KMgAs (P4/nmm) by HSE → calculated band gap 2.02 eV
Tb6OsI10 (P-1) by r2SCAN+rVV10 → other spins edge below the valence band top 0.18 eV, other spins edge above the conduction band bottom 0.72 eV
Ca$_5$AuPb$_4$ (P4/mmm) by r²SCAN → nearest neighbours (Ca–Au) 3.13 Å, nearest neighbours (Ca–Pb) 3.38 Å
Ti$_2$Co$_2$In (Cmmm) by r²SCAN → field gradient Vzz (Ti) 3.55 ×10²¹ V/m², field gradient's asymmetry (Ti) 0.70, quadrupole coupling size (Ti) 21.2 MHz, highest NQR line (Ti) 4.31 MHz, field gradient Vzz (Co) 6.34 ×10²¹ V/m², field gradient's asymmetry (Co) 0.22